1. HgCdCl2Br2 (space group P21/m), P21/m ordering, 67% unlike pairs: DFT (LDA) (remark: doubtful: it includes the strain energy of another functional's geometry) relative energy taking the P21/m atomic ordering with 0% unlike-species pairs as zero 0.371 meV/atom
2. WMoO6 (space group Pm): DFT (LDA) (remark: doubtful: it includes the strain energy of another functional's geometry) relative energy taking the P21/m atomic ordering with 0% unlike-species pairs as zero -1.384 meV/atom